First-principles data

1. LuSBr (space group Pmmn), electrons: r²SCAN + SOC maximum PF/τ at 300 K with a Seebeck coefficient of at least 100 μV/K in magnitude 16 ×10¹⁰ W/(m K² s)